First-principles data

DFT (PBE) run on PbSb2O6-type SrSb2O6 [P-31m, no. 162], (0001) biaxial strain, ε = -3.6% finished: ε_⊥ (normal to the (0001) plane) = 3.453 %